First-principles data

Ga4ZnMgO8 (R3m), point defect Zn_Mg^{0}, 56-atom cell, from the pure elements by PET-OMat-S (machine-learned potential) → formation enthalpy 2.94 eV